formula; system; functional; remark; result
MoO(H₂O)N adsorbed on the Mo/N-terminated (001) surface of β-Mo₂N; -; rev-vdW-DF2; -; "net Bader charge on the adsorbate -0.83 e; work function change on adsorption (one adsorbate per 1.08 nm²) -0.39 eV; highest harmonic wavenumber of the adsorbate 3604 cm-1"
H adatom on clean m-HfO₂(001); coverage 0.95 per nm²; r²SCAN+rVV10; the surface is metastable, as it has a lower form; "net Bader charge on the adsorbate 0.58 e; vacuum level shift on adsorption -0.08 eV; magnitude of the adsorbate's Hirshfeld spin moment 0.04 μB"
HBr/hydroxylated α-Al₂O₃(0001), bridging OH density 15.3 nm⁻²; coverage 0.73 per nm², intact; r²SCAN+rVV10; at best metastable, as a reacted form is lower in r2SCAN+rVV10; "net Bader charge on the adsorbate -0.07 e; vacuum level shift on adsorption 0.66 eV"
Rh(acac)(CO)(ads) on Rh(211); acac: acetylacetonate; rev-vdW-DF2; -; "net Bader charge on the adsorbate -0.50 e; work function change on adsorption (one adsorbate per 1.78 nm²) -0.12 eV; highest harmonic wavenumber of the adsorbate 3047 cm-1"
SiH3(NMe2) adsorbed on fluorinated anatase TiO2(101), with 5.2 terminal F and 5.2 bridging F per nm²; coverage 0.86 per nm², intact; r²SCAN+rVV10; the gap nearly closes, so it's sensitive to the cell and method; "net Bader charge on the adsorbate 0.44 e; vacuum level shift on adsorption -1.32 eV; magnitude of the adsorbate's Hirshfeld spin moment 0.41 μB"
CCHCHCHC on O/Ru(0001) at an O precoverage of 9.8 atoms/nm²; 1.02 nm² cell; rev-vdW-DF2; -; "net Bader charge on the adsorbate -0.54 e; work function change on adsorption -1.01 eV; highest harmonic wavenumber of the adsorbate 3088 cm-1"
OH on O/Ir(111) at an O precoverage of 5.8 atoms/nm²; 1.03 nm² cell; rev-vdW-DF2; -; "net Bader charge on the adsorbate -0.36 e; work function change on adsorption -0.01 eV; highest harmonic wavenumber of the adsorbate 3583 cm-1"
CoCp2 adsorbed on bare Ti(0001); coverage 0.84 per nm², intact; r²SCAN+rVV10; "partly dissociated, with a bond stretched by over 18%; may include a change of the slab's magnetic state; the slab's magnetism is unchecked; the slab's magnetism is probably much exaggerated; some Bader basins are ill defined"; net Bader charge on the adsorbate -3.38 e
cyclo[BBB] surface species on molybdenum (110); -; rev-vdW-DF2; -; "net Bader charge on the adsorbate -1.24 e; work function change on adsorption (one adsorbate per 1.12 nm²) 0.11 eV; highest harmonic wavenumber of the adsorbate 928 cm-1"
AlMe2Cl adsorbed on fluorinated monoclinic ZrO2(-111), with 18.0 F per nm²; coverage 0.75 per nm², intact; r²SCAN+rVV10; "the surface is metastable, as it has a lower form; at best metastable, as a reacted form is lower in r2SCAN+rVV10; a bond of the surface opens"; "net Bader charge on the adsorbate 0.18 e; vacuum level shift on adsorption 0.04 eV"
MoH adsorbed on Si-terminated tetragonal MoSi2(112); -; rev-vdW-DF2; -; "net Bader charge on the adsorbate -0.37 e; work function change on adsorption (one adsorbate per 1.24 nm²) -0.13 eV; highest harmonic wavenumber of the adsorbate 1335 cm-1"
AlCl3 adsorbed on bare InP(110); coverage 0.68 per nm², intact; r²SCAN+rVV10; -; "net Bader charge on the adsorbate -0.01 e; vacuum level shift on adsorption 0.49 eV"